At the r2SCAN meta-GGA level, a near-interface V_O–F defect in the a-Al2O3/β-Ga2O3(-201) stack (a-Al2O3 side of interface 2, d = 0.7 Å) (remark: one site in one model; not checked against measurements) shows a binding energy (positive if bound) relative to interstitial F 4.5 Å into the β-Ga2O3 (Fermi level at the CBM of β-Ga2O3) of 3.77 eV.